Compound; Space group; Theory; Volume per atom [Å³ per atom]
LaNiAs; P63/mmc; r2SCAN; 20.6